LaLu<sub>7</sub>Si<sub>8</sub>O<sub>28</sub> in P1, No. 1 by r²SCAN -> electron effective mass 0.51 m_e
Zr<sub>2</sub>Ni<sub>3</sub>Ir in R-3m, No. 166 by r²SCAN -> density of states within about 0.4 eV of the Fermi level 0.905 states/eV per atom
SnGe<sub>3</sub> in I-42d, No. 122, (1 1 0) facet, H-capped slab of thickness 6.3 Å by HSE06 -> calculated band gap 1.7 eV
HfSnO<sub>4</sub> in I4<sub>1</sub>/amd, No. 141 by rSCAN (remark: doubtful: it includes the strain energy of another functional's geometry) -> formation energy -2.6 eV/atom
YCoRuGe<sub>2</sub> in I-4m2, No. 119, (1 0 0) facet, 10.1 Å thick film by r²SCAN (remark: doubtful: it includes the strain energy of another functional's geometry) -> surface energy 2.0 J/m2
V<sub>2</sub>In in I4/mmm, No. 139, (1 1 0) facet, 4.5 Å thick film by r²SCAN (remark: doubtful) -> mean distance to the nearest neighbour 2.337 Å, shortest distance between two atoms 2.072 Å
Sc<sub>2</sub>Ge in P4/nmm, No. 129, (0 0 1) facet, 22.3 Å thick film by r2SCAN+rVV10 -> surface energy 1.2 J/m2
kotoite-type Mn<sub>3</sub>B<sub>2</sub>O<sub>6</sub>, fluorine replacing oxygen (site 2 of 2), sublattice concentration 1/24 by PBEsol (remark: not the ground state) -> substitution energy 1.5 eV
MnFe<sub>4</sub>Ni<sub>5</sub> in P4/m, No. 83, (1 1 0) facet, 11.7 Å thick film by r2SCAN+rVV10 -> magnetic moment 1.9 μB/atom
MgZn<sub>7</sub>S<sub>4</sub>Se<sub>4</sub> in P1, No. 1 by GW (G0W0 from r2SCAN) -> calculated widest gap near the Fermi level 3.129 eV, calculated gap between filled and empty levels 3.129 eV
MnGaSi in I4/mmm, No. 139, (1 0 1) facet, 8.7 Å thick film by PBEsol -> density of states within about 0.2 eV of the Fermi level 0.606 states/eV per atom, spin polarisation near the Fermi level 5.53 %, largest spin moment on one atom 3.037 μB
PdCuAl<sub>2</sub> in Fm-3m, No. 225, gold replacing palladium, sublattice concentration 1/8 by r2SCAN+rVV10 -> density of states within about 0.4 eV of the Fermi level 0.193 states/eV per atom
In3Ga3PSb5 in Pm, Si substituting for Sb (site 3 of 5), 10% Si by r²SCAN -> calculated gap between filled and empty levels 0.000 eV
FrRuF<sub>6</sub> in R-3m, No. 166 by r2SCAN+D3(BJ)-ATM -> calculated widest gap near the Fermi level 2.134 eV, calculated gap between filled and empty levels 2.134 eV
Mg<sub>4</sub>Cu<sub>5</sub>Zn in P4/mmm, No. 123 by SevenNet-0 (machine-learned potential) -> lowest optical phonon at the zone centre (negative if imaginary) 58.74 cm⁻¹
Sr₂CoReO₆(010) slab in P2₁/c, film thickness 11.0 Å by r2SCAN+rVV10 (remark: not the ground state; doubtful) -> magnetic moment 0.2 μB/atom